DFT results

ZrSe2S (P2_1/m, No. 11), electron carriers; HSE06 with spin–orbit coupling; (PF/τ)_max (600 K, abs(S) ≥ 100 μV/K) 59 ×10¹⁰ W/(m K² s)